Simulation summary

| Formula | Space group | Case | Theory | Remark | Result |
|---|---|---|---|---|---|
| cubic TaNi4Ir | F-43m | - | DFT-r2SCAN | - | Curie temperature 157 K |
| SrAuZnGe2 | I-4m2 | 197Au Mössbauer spectrum | DFT-r2SCAN | - | quadrupole splitting (Au) -0.99 mm/s; field gradient Vzz (Au) -9.36 ×10²¹ V/m²; field gradient's asymmetry (Au) 0.00 |
| Ti4GeSe8 | R-3m | - | r²SCAN with spin–orbit coupling | - | magnetic anisotropy constant -0.12 MJ/m³; magnetic anisotropy energy -0.053 meV per magnetic atom |
| orthorhombic Sc2IrGa3 | Fmmm | - | DFT-r2SCAN | - | field gradient Vzz (Ir) 34.8 ×10²¹ V/m²; field gradient's asymmetry (Ir) 0.05; quadrupole coupling size (Ir) 686 MHz; highest NQR line (Ir) 343 MHz |
| ScPd6Au2 | P42/mnm | - | DFT-r2SCAN | - | quadrupole coupling size (Au) 123 MHz; highest NQR line (Au) 61.5 MHz |
| Hf3TaV8 | P3m1 | - | DFT-r2SCAN | - | log moment slope with log volume 10.7 |
| monoclinic Fe2Ni5Ir2 | C2/m | iridium-193 Mössbauer spectra | DFT-r2SCAN | - | quadrupole splitting (Ir) 1.06 mm/s; field gradient Vzz (Ir) 6.55 ×10²¹ V/m²; field gradient's asymmetry (Ir) 0.57 |
| monoclinic AuVTe4 | P2/m | - | r²SCAN+rVV10 | - | field gradient Vzz (Au) 26.1 ×10²¹ V/m²; field gradient's asymmetry (Au) 0.33; quadrupole coupling size (Au) 345 MHz; highest NQR line (Au) 175 MHz |
| Ca8AuSn2 | C2/m | 197Au Mössbauer spectrum | DFT-r2SCAN | - | quadrupole splitting (Au) -0.56 mm/s; field gradient Vzz (Au) -5.29 ×10²¹ V/m²; field gradient's asymmetry (Au) 0.19 |
| bcc Mo(110)/skutterudite IrSb3(110) stack | - | - | r²SCAN+rVV10 with HSE06 band edges | this method failed a lab check: a barrier's change between two metals on one substrate | electron barrier 0.58 eV; hole barrier 0.12 eV |
| orthorhombic Ba4PtTi2O10 | Cmce | Ti-site Al (Al_Ti), under the most favorable growth conditions for the defect | r²SCAN with HSE06 band edges | - | formation energy with Fermi level at valence band top (charge 0) 0.70 eV; formation energy with Fermi level at valence band top (charge -1) 1.56 eV |
| cubic CoFeCr4S8 | F-43m | - | DFT-HSE06 | - | calculated least direct gap 1.94 eV |
| CoRuAl2 | P4/mmm | - | DFT-r2SCAN | - | universal anisotropy index 0.07 |
| triclinic Y6OsI10 | P-1 | - | r²SCAN+rVV10 | - | field gradient Vzz (Os) 103 ×10²¹ V/m²; field gradient's asymmetry (Os) 0.03; quadrupole coupling size (Os) 2140 MHz; highest NQR line (Os) 1070 MHz |
| Ni5Rh5Ir2 | C2/m | 193Ir Mössbauer spectrum | DFT-r2SCAN | - | quadrupole splitting (Ir) -0.49 mm/s; field gradient Vzz (Ir) -3.15 ×10²¹ V/m²; field gradient's asymmetry (Ir) 0.23 |
| RbNpI4 | P-1 | - | r²SCAN+rVV10 | - | energy above hull 87 meV/atom |
| trigonal W2MoSe4S2 | P3m1 | - | r²SCAN with spin–orbit coupling | The undoped crystal's own electrons and holes change the coefficient by 10 μV/K or more up to 10¹⁸ per cm³ at 600 K and up to 10¹⁹ at 900 K, and the second set's often at heavier doping and lower temperature too. Those values, of which some even have their sign reversed, hang on the gap, and on giving electrons and holes the same relaxation time. r2SCAN usually makes a gap too narrow. HSE06 gives these bands a gap of 0.84 eV | undoped Seebeck coefficient (c, 300 K) 1429 μV/K; undoped Seebeck coefficient (c, 600 K) 694 μV/K |
| monoclinic YSc5N6 | C2/m | Sc antisite on the Y site (Sc_Y), under the most favorable growth conditions for the defect | r²SCAN with HSE06 band edges | Its formation energy is below zero at every Fermi level, so either the crystal takes up this defect in bulk, or a competing phase that would limit it isn't listed | formation energy with Fermi level in mid gap -0.34 eV |
| hexagonal ZrPd3Au3 | P63/m | - | DFT-r2SCAN | - | field gradient Vzz (Au) -9.16 ×10²¹ V/m²; field gradient's asymmetry (Au) 0.40; quadrupole coupling size (Au) 121 MHz; highest NQR line (Au) 62.1 MHz |
| a-Sb30Se70 (at.%) | - | - | r²SCAN+rVV10 | - | mean Born charge (Sb) 2.96 e; mean Born charge (Se) -1.27 e |
| cubic NiPd7 | Fm-3m | - | DFT-r2SCAN | metallic, and in good metals electrons carry most of the heat | bulk over shear modulus 2.92; longitudinal sound speed 4.81 km/s; transverse sound speed 2.33 km/s; mean sound speed 2.62 km/s; Debye temperature 319 K; minimum lattice thermal conductivity 0.88 W/(m K) |
| orthorhombic Ba2VN3 | Cmce | Ba self-interstitial (Ba_i), under the most favorable growth conditions for the defect | r²SCAN with HSE06 band edges | further charges may be stable | formation energy with Fermi level in mid gap 1.79 eV |
| monoclinic Pb3ZrTi2O9 | Cm | Ti-site Nb (Nb_Ti), lattice site 2a (0.31 0 0.82), growth environment most favourable for its incorporation | r²SCAN with HSE06 band edges | further charges may be stable | formation energy with Fermi level in mid gap -0.34 eV |
| orthorhombic NaW2O5(AsO4) | P212121 | W-site Nb (Nb_W), lattice site 4a (0.11 0.11 0.65), growth environment most favourable for its incorporation | r²SCAN with HSE06 band edges | - | formation energy with Fermi level in mid gap 1.19 eV |
| Ti2MnFe3 | R-3m | - | r²SCAN with spin–orbit coupling | - | orbital moments (spins along c, Mn) -0.001 μB; orbital moments (spins along c, Fe) 0.039 μB; orbital moments (spins along a, Ti) -0.016 μB; orbital moments (spins along a, Mn) 0.008 μB; orbital moments (spins along a, Fe) 0.036 μB |
| monoclinic Ba3EuIr2O9 | C2/c | - | DFT-r2SCAN | - | field gradient Vzz (Ir) 29.9 ×10²¹ V/m²; field gradient's asymmetry (Ir) 0.08; quadrupole coupling size (Ir) 589 MHz; highest NQR line (Ir) 295 MHz |
| monoclinic Nb2Mn3Ir | C2 | - | DFT-r2SCAN | - | largest spin moment within a sphere 3.07 μB |
| tetragonal Cu2MgSiTe4 | I-42m | neutral Si monovacancy (V_Si), Si-rich | r²SCAN+rVV10 | ends as Cu on Si's site, 4.2 Å from a vacancy of Cu | defect formation energy 1.38 eV |
| PbI2/PtSSe bilayer | - | - | r²SCAN+rVV10 with HSE06 band edges | - | electron barrier from the lower sheet into the upper -0.443 eV |
| SmOF | R-3m | O on F's site, in the growth that favours it most | r²SCAN with HSE06 band edges | - | formation energy with Fermi level in mid gap -0.55 eV |
| monoclinic Bi2Se3 | P21/m | - | HSE06 with spin–orbit coupling | - | undoped Seebeck coefficient with scattering by density of states (300 K) -1006 μV/K |
| orthorhombic Hf2Co3Cu4 | Fmmm | - | r²SCAN with spin–orbit coupling | - | magnetic anisotropy constant 0.53 MJ/m³; magnetic anisotropy energy 0.13 meV per magnetic atom; magnetic anisotropy field 3.8 T; magnetic hardness parameter 2.34; bound on the energy product 24 kJ/m³ |